a free-standing (-111) film of 2 cation layers cut from monoclinic (P21/c) HfO2, bare
functional: one-shot HSE06 on r²SCAN+rVV10 orbitals and geometries
remark: not checked against measurements; the k-mesh can miss a band edge
EA (bulk band edge, mean of both faces): 2.07 eV